Simulation summary

TiZnGa intermetallic (#187), (11-20) slab, film 4.2 angstroms in thickness
functional: r²SCAN
density of states N(E) averaged over approximately E_F ± 0.2 eV: 1.179 states/eV per atom

TiCo3 intermetallic, film, in (0001) orientation,, ca. 8 Å thick, outermost titanium exchanged for tantalum
functional: PBEsol
density of states N(E) averaged over approximately E_F ± 0.2 eV: 0.914 states/eV per atom
electron spin polarization in an energy window around E_F: -60.61 %
largest local magnetic moment (spin contribution): 1.207 Bohr magnetons

Ti2CoCu (Fm-3m), (110) surface, 6.3 Å film
functional: PBEsol
density of states N(E) averaged over approximately E_F ± 0.2 eV: 1.089 states/eV per atom

Sn (P63/mmc), (0001) surface, 22.7 Å film, hydrogen-capped
functional: PBEsol
density of states N(E) averaged over approximately E_F ± 0.2 eV: 0.026 states/eV per atom

MgAu2AgAl2 intermetallic (#164)
functional: N12
density of states N(E) averaged over approximately E_F ± 0.2 eV: 0.261 states/eV per atom

Sc2PdCuAl4 intermetallic (#38)
functional: r2SCAN+rVV10
density of states N(E) averaged over approximately E_F ± 0.2 eV: 0.285 states/eV per atom

TlSe-type InGaSe2 (I4/mcm), (100) surface, 8.1 Å film
functional: v2-sregTM
density of states N(E) averaged over approximately E_F ± 0.2 eV: 0.129 states/eV per atom

ScGeO(100) surface (#129), film 3.7 angstroms in thickness
functional: r²SCAN
remark: doubtful
density of states N(E) averaged over approximately E_F ± 0.2 eV: 0.464 states/eV per atom

GdPdBi intermetallic, film, in (110) orientation,, ~12 Å thick
functional: PBEsol
density of states N(E) averaged over approximately E_F ± 0.2 eV: 0.498 states/eV per atom
electron spin polarization in an energy window around E_F: -65.25 %
largest local magnetic moment (spin contribution): 6.938 Bohr magnetons

Mg2Y3In intermetallic (#164), (10-10) slab, film 9.1 angstroms in thickness
functional: HSE06
density of states N(E) averaged over approximately E_F ± 0.2 eV: 0.902 states/eV per atom

YHfPt4Ga2 intermetallic (#187), (11-20) slab, film 4.3 angstroms in thickness
functional: r²SCAN
remark: doubtful
density of states N(E) averaged over approximately E_F ± 0.2 eV: 0.471 states/eV per atom

W5Mo7 (C2/m), (100) surface, 13.3 Å film
functional: PBEsol
remark: doubtful
density of states N(E) averaged over approximately E_F ± 0.2 eV: 0.667 states/eV per atom

Ag5Cu (Amm2), (010) surface, 4.2 Å film
functional: PBEsol
density of states N(E) averaged over approximately E_F ± 0.2 eV: 0.287 states/eV per atom

AuSn4 (I41/a), (110) surface, 8.8 Å film
functional: r²SCAN
density of states N(E) averaged over approximately E_F ± 0.2 eV: 0.397 states/eV per atom

RuPt intermetallic (#123), (110) slab, film 9.5 angstroms in thickness
functional: r²SCAN
density of states N(E) averaged over approximately E_F ± 0.2 eV: 1.365 states/eV per atom

V2CrMn intermetallic (#225), (110) slab, film 6.1 angstroms in thickness
functional: LDA
density of states N(E) averaged over approximately E_F ± 0.2 eV: 1.335 states/eV per atom